First-principles data

At the r2SCAN on HSE06 geometries level, an iron-on-gallium substitution paired with a scandium-on-gallium substitution (Fe_Ga–Sc_Ga) in GaN (charge 0, spin 5/2, about C1 symmetry, nucleus: Ga with 4 N at 1.93 to 1.96 Å, 3.24 Å from the atom with the most spin) (remark: the isotropic part lacks core polarization; in a test radical the isotropic part was over 25% off the all-electron value) shows a ⁶⁹Ga isotropic hyperfine coupling of 8.84 MHz and an axial hyperfine coupling constant b of ⁶⁹Ga (with A∥ = a + 2b) of 1.05 MHz.